DFT results

Cs2PtF6 (P-3m1), (10-10) surface, 10.7 Å film; HSEsol; conduction band minimum below the vacuum level 2.04 eV
rhombohedral ordered Cs0.8K0.2H (R-3m), (11-20) surface plane, film 8.6 angstroms in thickness; LDA (remark: doubtful: the pseudopotential, basis or grid may have caused an error); conduction band minimum below the vacuum level 0.48 eV
Y2SSeH2 (P-3m1), (11-20) surface, 3.8 Å film; optB88-vdW; conduction band minimum below the vacuum level 4.56 eV
alpha-Gd2S3, (0 0 1) surface plane, film 7.5 angstroms in thickness; TM; conduction band minimum below the vacuum level 5.15 eV
monoclinic As2Ga3InN2 (Cm), (0 1 0) surface plane, film 9.0 angstroms in thickness; HSE06; conduction band minimum below the vacuum level 4.39 eV
tetragonal CdGeK2O4 (I-4), (1 0 0) surface plane, film 11.8 angstroms in thickness; HSE06; conduction band minimum below the vacuum level 2.73 eV
trigonal Al3As2GaP2 (P3m1), (11-20) surface plane, film 3.9 angstroms in thickness; HISS; conduction band minimum below the vacuum level 3.47 eV
monoclinic HOSeY (P21/m), (0 1 0) surface plane, film 17.8 angstroms in thickness; HSE06; conduction band minimum below the vacuum level 2.00 eV
CsCaBr3 (Cmcm), (110) surface, 12.4 Å film; r2SCAN+D3(BJ); conduction band minimum below the vacuum level 1.73 eV
ZnSi2O5 (Cmcm), (001) surface, 4.9 Å film; LDA; conduction band minimum below the vacuum level 4.81 eV
triclinic CaS5Sn2 (P-1), (1 1 0) surface plane, film 7.7 angstroms in thickness; vdW-DF; conduction band minimum below the vacuum level 5.44 eV
NbVO5 (P4/nmm), (100) surface, 16.9 Å film; HSEsol; conduction band minimum below the vacuum level 5.47 eV
Pb3Se2Te (P-3m1), (11-20) surface, 4.4 Å film; r2SCAN; conduction band minimum below the vacuum level 3.21 eV
tetragonal AlBaFGe (P4/nmm), (1 0 1) surface plane, film 7.7 angstroms in thickness; r2SCAN; conduction band minimum below the vacuum level 2.03 eV
Mg2TaN3, (100) film, about 10 Å thick ({11-20} on the underlying hexagonal axes), with Ca for the outermost Mg; PBEsol; conduction band minimum below the vacuum level 1.10 eV
rhombohedral HgSe2Sn (R3m), free-standing 2D crystal, 1L; HLE17 (remark: doubtful); conduction band minimum below the vacuum level 5.60 eV
Ga3AlN2As2 (Cm), (010) surface, 8.9 Å film; r2SCAN; conduction band minimum below the vacuum level 4.30 eV
rhombohedral BaLaNO (R3m), (11-20) surface plane, film 7.5 angstroms in thickness; r2SCAN+rVV10; conduction band minimum below the vacuum level 1.10 eV
orthorhombic CdN2Si (Pna21), (0 1 0) surface plane, film 10.0 angstroms in thickness; r2SCAN+SOC; conduction band minimum below the vacuum level 3.90 eV
triclinic S3Sb2 (P-1), free-standing 2D crystal, 1L; HSE06+D3; conduction band minimum below the vacuum level 2.93 eV
rhombohedral KO3Ta (R-3), (11-20) surface plane, film 8.1 angstroms in thickness; r2SCAN+rVV10; conduction band minimum below the vacuum level 2.20 eV
orthorhombic S3Sr (Aea2), (1 0 0) surface plane, film 13.5 angstroms in thickness; HSE06; conduction band minimum below the vacuum level 2.86 eV
ordered GeS0.25Se0.75, tellurium replacing selenium (site 1 of 2) in a sheet, 16.7% Te doping; WC; conduction band minimum below the vacuum level 3.42 eV
Cl2PtTe, neutral platinum monovacancy in a sheet, 32 atoms per supercell; r2SCAN+D3(BJ)-ATM (remark: doubtful); conduction band minimum below the vacuum level 5.59 eV
monoclinic ordered Sn0.4Ge0.6Te (Cm), (0 1 0) surface plane, film 8.5 angstroms in thickness; HSE06; conduction band minimum below the vacuum level 3.86 eV
tetragonal BiOBr (P4/nmm), sheet, 3 layers; HSE06+D3; conduction band minimum below the vacuum level 4.58 eV
trigonal Ga2In2PSb3 (P3m1), (11-20) surface plane, film 10.8 angstroms in thickness; EV93; conduction band minimum below the vacuum level 3.38 eV
monoclinic O5SeU (P21/m), free-standing 2D crystal, 2-layer-thick film; r2SCAN+D3(BJ)-ATM; conduction band minimum below the vacuum level 4.94 eV
orthorhombic ClO4Tl, (1 0 0) surface plane, film 9.3 angstroms in thickness; HISS; conduction band minimum below the vacuum level 2.02 eV
LaPTe, (010) thin film, ≈8-Å-thick layer, indices in the ordered crystal's lattice basis; r2SCAN; conduction band minimum below the vacuum level 4.33 eV
hexagonal H3O3Y (P63/m), (0001) surface plane, film 5.2 angstroms in thickness; SCAN; conduction band minimum below the vacuum level 1.29 eV
RbZnI3 (C2/m), (001) surface, 11.7 Å film; HSE06; conduction band minimum below the vacuum level 2.16 eV